Computed values

| Compound | Functional | W_sep [J m⁻²] | Minimum interfacial distance [Å] | Dipole potential step across the interface [eV] |
|---|---|---|---|---|
| cubic PbSe (100)/orthorhombic BaTiO3 (100) interface | r2SCAN+rVV10 | 0.60 | 2.56 | -0.12 |
| orthorhombic Sr2Nb2O7 (010)/tetragonal SnF4 (001) interface | r2SCAN+rVV10 | 0.19 | 2.63 | 0.00 |